{"formula": "SrLa2TiO6", "sg": "C2/m", "xc": "r²SCAN", "hole effective mass mh* harmonically averaged over directions [m_e]": 1.680}
{"formula": "Al2Sn4O11", "sg": "P-1", "xc": "r²SCAN+D3(BJ)", "remark": "doubtful", "hole effective mass mh* harmonically averaged over directions [m_e]": 3.924}
{"formula": "Cd5OTe4", "sg": "I-4m2", "xc": "r²SCAN", "hole effective mass mh* harmonically averaged over directions [m_e]": 0.722}
{"formula": "Y2TeSeF2", "sg": "C2/m", "xc": "GGA-PBEsol", "hole effective mass mh* harmonically averaged over directions [m_e]": 0.316, "shear modulus (VRH average) [GPa]": 25.23, "Young's modulus E in the Hill approximation [GPa]": 67.30, "Γ-point frequency of the computational cell's topmost phonon branch [cm⁻¹]": 433.2, "mixing enthalpy with respect to R-3m YSeF and R-3m YTeF [meV atom⁻¹]": 8.894, "ν (Hill average)": 0.334}
{"formula": "Sr6Al4As5P3", "sg": "P1", "xc": "LDA", "hole effective mass mh* harmonically averaged over directions [m_e]": 0.296}
{"formula": "Al4PAs3", "sg": "I-42m", "xc": "r²SCAN", "hole effective mass mh* harmonically averaged over directions [m_e]": 0.291, "shear modulus (VRH average) [GPa]": 46.86, "Young's modulus E in the Hill approximation [GPa]": 117.6, "single-crystal elastic constant C11 [GPa]": 122.5, "single-crystal elastic constant C12 [GPa]": 58.72}
{"formula": "In2AlGaTe6", "sg": "P1", "xc": "GGA-PBEsol", "hole effective mass mh* harmonically averaged over directions [m_e]": 0.207}
{"formula": "GaYO2S", "sg": "P4mm", "xc": "LDA", "hole effective mass mh* harmonically averaged over directions [m_e]": 0.689}
{"formula": "AlZnBSe4", "sg": "I-4", "xc": "GGA-PBEsol", "hole effective mass mh* harmonically averaged over directions [m_e]": 0.891, "shear modulus (VRH average) [GPa]": 27.90, "Young's modulus E in the Hill approximation [GPa]": 71.39, "single-crystal elastic constant C11 [GPa]": 82.39, "single-crystal elastic constant C12 [GPa]": 27.38}
{"formula": "ScCsS2O8", "sg": "P-3m1", "xc": "r²SCAN", "remark": "doubtful", "hole effective mass mh* harmonically averaged over directions [m_e]": 3.176}
{"formula": "Hf4PdPt3Ge4", "sg": "P-43m", "xc": "GGA-PBEsol", "hole effective mass mh* harmonically averaged over directions [m_e]": 0.363, "shear modulus (VRH average) [GPa]": 63.71, "Young's modulus E in the Hill approximation [GPa]": 168.7, "single-crystal elastic constant C11 [GPa]": 218.6, "single-crystal elastic constant C12 [GPa]": 130.4}
{"formula": "AlCuIrTa", "sg": "F-43m", "xc": "r²SCAN", "hole effective mass mh* harmonically averaged over directions [m_e]": 0.787, "shear modulus (VRH average) [GPa]": 40.35, "Young's modulus E in the Hill approximation [GPa]": 114.3, "single-crystal elastic constant C11 [GPa]": 236.8, "single-crystal elastic constant C12 [GPa]": 220.7}
{"formula": "ordered Mg0.6Zn0.4O", "sg": "R-3m", "xc": "GAM", "hole effective mass mh* harmonically averaged over directions [m_e]": 1.211}
{"formula": "Li2ZnSnSe2Te2", "sg": "C2", "xc": "GGA-PBEsol", "hole effective mass mh* harmonically averaged over directions [m_e]": 0.458, "shear modulus (VRH average) [GPa]": 13.14, "Young's modulus E in the Hill approximation [GPa]": 34.84, "ν (Hill average)": 0.326, "isotropic aggregate VP [km/s]": 3.287}
{"formula": "ZnScInO4", "sg": "R3m", "xc": "LDA", "hole effective mass mh* harmonically averaged over directions [m_e]": 1.953}
{"formula": "AlGa2ScN4", "sg": "Cmmm", "xc": "WC", "remark": "doubtful", "hole effective mass mh* harmonically averaged over directions [m_e]": 0.660}
{"formula": "AuLaO3", "sg": "Ama2", "xc": "LDA", "hole effective mass mh* harmonically averaged over directions [m_e]": 1.652}
{"formula": "CuRbS", "sg": "Cmcm", "xc": "MS-PBEl", "remark": "doubtful", "hole effective mass mh* harmonically averaged over directions [m_e]": 0.928}
{"formula": "AlInZnTe4", "sg": "I-4", "xc": "SCAN", "hole effective mass mh* harmonically averaged over directions [m_e]": 0.272}
{"formula": "Nb2CaO6", "sg": "C2/m", "xc": "LDA", "hole effective mass mh* harmonically averaged over directions [m_e]": 1.321}
{"formula": "BiZn3I3", "sg": "Pm", "xc": "PBEsol+U", "hole effective mass mh* harmonically averaged over directions [m_e]": 0.094}
{"formula": "Al2NP", "sg": "Pmn21", "xc": "AM05", "remark": "doubtful: the gap is so narrow that the bands may be inverted", "hole effective mass mh* harmonically averaged over directions [m_e]": 0.344}
{"formula": "InGa7Sb8", "sg": "F-43m", "xc": "HSE06", "hole effective mass mh* harmonically averaged over directions [m_e]": 0.077, "mixing enthalpy with respect to F-43m InSb and F-43m GaSb [meV atom⁻¹]": 10.40}
{"formula": "NaTlS", "sg": "P4/nmm", "xc": "r²SCAN", "remark": "doubtful", "hole effective mass mh* harmonically averaged over directions [m_e]": 1.533}
{"formula": "SnY2CaO6", "sg": "R3", "xc": "LMBJ", "remark": "doubtful", "hole effective mass mh* harmonically averaged over directions [m_e]": 3.040}
{"formula": "Ag2PbCdCl6", "sg": "R3", "xc": "GGA-PBEsol", "remark": "doubtful", "hole effective mass mh* harmonically averaged over directions [m_e]": 1.452}
{"formula": "Zn5Se4Te", "sg": "Imm2", "xc": "GGA-PBEsol", "hole effective mass mh* harmonically averaged over directions [m_e]": 0.234, "shear modulus (VRH average) [GPa]": 27.74, "Young's modulus E in the Hill approximation [GPa]": 72.32, "ν (Hill average)": 0.304, "isotropic aggregate VP [km/s]": 4.242, "transverse acoustic velocity vT in polycrystalline form [km/s]": 2.252}
{"formula": "SnAlO3", "sg": "P-31m", "xc": "MS-PBEl", "hole effective mass mh* harmonically averaged over directions [m_e]": 0.493}
{"formula": "LiBaSrCuO4", "sg": "Pmmm", "xc": "GGA-PBEsol", "hole effective mass mh* harmonically averaged over directions [m_e]": 1.035, "shear modulus (VRH average) [GPa]": 45.07, "Young's modulus E in the Hill approximation [GPa]": 116.8, "Γ-point frequency of the computational cell's topmost phonon branch [cm⁻¹]": 558.9, "mixing enthalpy with respect to P4/mmm LiSr2CuO4 and P4/mmm LiBa2CuO4 [meV atom⁻¹]": 11.57, "ν (Hill average)": 0.296}
{"formula": "MnFr2I2Cl4", "sg": "I4/mmm", "xc": "HISS", "hole effective mass mh* harmonically averaged over directions [m_e]": 0.593, "maximum local spin moment [Bohr magnetons]": 3.792}
{"formula": "Pb5SSe2Te2", "sg": "I4mm", "xc": "rev-vdW-DF2", "hole effective mass mh* harmonically averaged over directions [m_e]": 0.165}
{"formula": "InKCs2Cl4", "sg": "P2/m", "xc": "GGA-PBEsol", "remark": "doubtful", "hole effective mass mh* harmonically averaged over directions [m_e]": 1.265}